Computed values

compound	system	method	remark	result
gaseous Co(tBu-dad)	name: (1,4-di-tert-butyl-1,4-diazabutadiene)cobalt	ωB97M-V//ωB97X-D3(BJ)	not checked against measurements; a ground state's spin is unsure; not a one-electron transition, so may not be a spectrum's first strong band	electron affinity at the fixed neutral geometry 0.50 eV
gaseous CuClBr	name: bromochlorocopper	B2GP-PLYP-D3(BJ)//ωB97X-D3(BJ)	not checked against measurements; the double hybrid and the other functionals disagree	electron affinity at the fixed neutral geometry 4.91 eV; adiabatic EA 4.94 eV; anion VDE 5.08 eV
gaseous SnHI	name: hydridoiodotin	ωB97M-V//ωB97X-D3(BJ)	not checked against measurements; probably a little low, as the bonds to iodine come out too short	electron affinity at the fixed neutral geometry 1.41 eV; anion VDE 1.62 eV
gaseous RuO	name: ruthenium monoxide	PBE0-D3(BJ)//ωB97X-D3(BJ)	not checked against measurements	electron affinity at the fixed neutral geometry 1.18 eV; adiabatic EA 1.18 eV; anion VDE 1.19 eV
gaseous FeH2(CO)	name: carbonyldihydridoiron	PBE0-D3(BJ)//ωB97X-D3(BJ)	not checked against measurements; a ground state's spin is unsure; not a one-electron transition, so may not be a spectrum's first strong band	electron affinity at the fixed neutral geometry 1.21 eV
gaseous CoBr3	name: cobalt tribromide	CCSD(T)//ωB97X-D3(BJ)	not checked against measurements; not a one-electron transition, so may not be a spectrum's first strong band	electron affinity at the fixed neutral geometry 4.14 eV; anion VDE 4.76 eV
gaseous Ni(PF3)	name: (trifluorophosphine)nickel	B2GP-PLYP-D3(BJ)//ωB97X-D3(BJ)	not checked against measurements	electron affinity at the fixed neutral geometry 0.89 eV; adiabatic EA 1.06 eV; anion VDE 1.18 eV
gaseous TaH	name: tantalum monohydride	CCSD(T)//ωB97X-D3(BJ)	not checked against measurements; a ground state's spin is unsure	electron affinity at the fixed neutral geometry 0.74 eV; adiabatic EA 0.79 eV